Computed values

## Al2 Ga3 La3 O14 Sn1 (No. 150)
r²SCAN results
Ga 4p electron count per atom (filled states): 0.8
centroid of the occupied Ga 4p PDOS (E_VBM = 0): -2.96 eV
Al 3p electron count per atom (filled states): 0.6
centroid of the occupied Al 3p PDOS (E_VBM = 0): -2.57 eV
Sn 5s electron count per atom (filled states): 0.6
centroid of the occupied Sn 5s PDOS (E_VBM = 0): -5.77 eV

## Zr4RhN2 (Cmcm)
r²SCAN results
Im ε_inter at ħω = 0.5 eV: 70
Im ε_inter at ħω = 0.75 eV: 54
Im ε_inter at ħω = 1 eV: 37
Im ε_inter at ħω = 1.25 eV: 28
Im ε_inter at ħω = 1.5 eV: 23
Im ε_inter at ħω = 2 eV: 14

## Fe10 Ge10 Tm9 (No. 71)
r²SCAN results
Ge 4p electron count per atom (filled states): 3.2
barycentre of the filled part of the Ge 4p band referenced to the Fermi energy: -3.05 eV

## Nb1 Sn1 Y1 (No. 129)
r²SCAN results
elastic constant C11: 114 GPa
elastic constant C12: 109 GPa
elastic constant C13: 60.9 GPa
elastic constant C33: 170 GPa
elastic constant C44: 51.8 GPa
elastic constant C66: 94.5 GPa

## Cr1 Ir1 Ni6 (No. 139)
r²SCAN results
ω_p: 4.34 eV
r.m.s. Fermi speed: 2.47 ×10⁵ m/s
ρλ: 7.68 ×10⁻¹⁶ Ω m²
lowest free-carrier plasma energy: 4.17 eV
ħω_p (max): 4.42 eV
ρλ product along the best axis: 7.40 ×10⁻¹⁶ Ω m²

## Ca1 Ir2 La3 (No. 72)
r²SCAN results
formation energy from the elements: -0.63 eV atom⁻¹

## Fe3 Ge1 Te2 (No. 194)
r²SCAN+rVV10 results
ω_p: 3.24 eV
r.m.s. Fermi speed: 4.62 ×10⁵ m/s
ρλ: 22.5 ×10⁻¹⁶ Ω m²
lowest free-carrier plasma energy: 2.11 eV
ħω_p (max): 3.68 eV
ρλ product along the best axis: 17.4 ×10⁻¹⁶ Ω m²

## Ca1 Ga3 Ru2 (No. 191)
r²SCAN results
density of electronic states at ε_F: 0.45 per eV per atom

## Al1 Cu1 Fe1 S4 (No. 91)
r²SCAN results
B/G: 2.02
longitudinal elastic wave velocity (v_l): 6.37 km/s
transverse sound velocity: 3.48 km/s
average sound velocity: 3.88 km/s
Debye temperature θ_D: 453 K
minimum lattice thermal conductivity: 1.1 W m⁻¹ K⁻¹

## Mn4 O8 Sr1 (No. 12)
r²SCAN+U results
Mn 3d electron count per atom (filled states): 4.8
centroid of the occupied Mn 3d PDOS (E_VBM = 0): -4.44 eV
O 2p electron count per atom (filled states): 5.0
centroid of the occupied O 2p PDOS (E_VBM = 0): -3.77 eV

## As2 K1 P1 Zn4 (No. 123)
r²SCAN shifted to the HSE06 gap results
n(0): 3.13
high-frequency relative permittivity: 9.78
refractive index n (λ = 589 nm): 3.61
long-wavelength birefringence: 0.082
birefringence at 589 nm: 0.079
threshold energy for direct absorption of 1 per micrometer: 1.89 eV

## Ac1 Np1 O2 P1 (No. 63)
r²SCAN results
average QTAIM atomic volume of Ac: 22.3 Å3
average QTAIM atomic volume of Np: 18.4 Å3
average QTAIM atomic volume of P: 28.1 Å3
average QTAIM atomic volume of O: 13.9 Å3

## ordered Ba0.5Sr0.5ZrO3 (No. 123)
HSE06 results
theoretical bandgap energy: 4.77 eV

## Ca1 Sr5 (No. 38)
r²SCAN results
formation energy from the elements: -0.03 eV atom⁻¹

## C18H16N4Pt (C2/c)
r²SCAN+rVV10 results
theoretical bandgap energy: 2.99 eV

## C2 Ge2 Ti1 V3 (No. 156)
r²SCAN results
formation energy from the elements: -0.62 eV atom⁻¹

## christelite (Cu2Zn3(SO4)2(OH)6·4H2O)
r²SCAN results
H–O nearest-neighbor distance: 0.97 angstrom
S–O nearest-neighbor distance: 1.48 angstrom
Cu–O nearest-neighbor distance: 1.94 angstrom
Zn–O nearest-neighbor distance: 2.04 angstrom

## HfRhPtGa (I-4m2)
r²SCAN results
elastic constant C11: 244 GPa
elastic constant C12: 203 GPa
elastic constant C13: 160 GPa
elastic constant C33: 323 GPa
elastic constant C44: 70.0 GPa
elastic constant C66: 157 GPa

## CaMg9Zn2 (I41/amd)
r²SCAN results
absolute value of eQV_zz/h at the zinc nucleus: 7.76 MHz
highest Zn NQR frequency: 2.08 MHz

## Ba3LaV3O12 (Cm)
r²SCAN shifted to the HSE06 gap results
refractive index n_b at 589 nm: 2.01
589 nm refractive index along an indicatrix axis inclined at 43° to a: 2.02
589 nm refractive index for polarization 47° off the c-axis: 2.05

## Ca4Bi2O (I4/mmm)
r²SCAN+rVV10 results
hole effective mass in the ab plane: 0.31 m_e
c-axis hole effective mass: 0.61 m_e

## F6 Fe1 Mg1 Sn1 (No. 5)
r²SCAN+U results
elastic constant C44: 26.4 GPa
elastic constant C55: 31.3 GPa
elastic constant C66: 24.6 GPa
elastic constant C15: -11.2 GPa
elastic constant C25: 6.0 GPa
elastic constant C35: -1.6 GPa

## Ba1 F12 Ta2 (No. 1)
r²SCAN results
r2SCAN band gap without spin-orbit coupling: 6.42 eV

## CsMn2O4 (Pmmn)
r²SCAN+U results
electron effective mass along c: 0.73 m_e
electron effective mass along a: 1.7 m_e
b-axis electron effective mass: 2.4 m_e